First-principles data

Formula; Symmetry; Case; Theory; Remark; Relative energy taking the Pm atomic ordering with 75% unlike-species pairs as zero [meV/atom]
Co6Al5Ga3; Pm, monoclinic; Pm-type order, 42% pairs of dissimilar atoms; vdW-DF3-opt1; doubtful: it includes the strain energy of another functional's geometry; 3.046
Hf2CoNiSi2Ge2; P1, triclinic; P1-type order, 38% pairs of dissimilar atoms; PET-OMat-S (machine-learned potential); -; -1.442